DFT results

RPBE ΔSCF on r²SCAN+rVV10 geometries run on clean TiN(100) surface, surface Ti atom (bonded to 5 N, and to Cl of the adsorbate; 0.1 Å below the adsorbate-free surface's top heavy atom; one of 4 alike) beside intact adsorbed HfCl4, surface coverage 0.86 nm⁻² (remark: its lab check passed, but had no case like this; its calibration, in a metal, may not carry over) finished: titanium 2p3/2 electron binding energy below the Fermi level after calibration against a single experimental peak = 454.78 eV
r²SCAN ΔSCF on r²SCAN+rVV10 geometries run on TiSi2(001) (Strukturbericht C54, clean surface), surface Ti atom (bonded to 7 Si, and to O and C of the adsorbate; level with the adsorbate-free surface's top heavy atom; one of 2 alike) beside intact adsorbed W(CO)6, surface coverage 0.64 nm⁻² (remark: its lab check passed, but had no case like this; the thin slab distorts; the surface is metastable, as it has a lower form; its calibration, in a metal, may not carry over; at best metastable, as a reacted form is lower) finished: titanium 2p3/2 electron binding energy below the Fermi level after calibration against a single experimental peak = 454.02 eV
LAK ΔSCF on r²SCAN geometries run on m-HfO2(010) with TiN(001) top and bottom electrodes and 3.7 additional O atoms per nm², Ti atom (bonded to 5 N at 2.06 to 2.13 Å; 2.2 Å from the defect's centre; 2.1 Å into the electrode from the electrode's outer plane) at an N vacancy (4.2 Å into the electrode from the electrode's outer plane) in a stack (remark: atoms' shifts narrowly missed their lab check; one small model of the interface) finished: Ti 2p3/2 CEBE (zero at E_F, scale calibrated to one measured line) = 454.72 eV, Ti 2p binding energy shift with respect to the average peak position within the electrode without the defect = -0.12 eV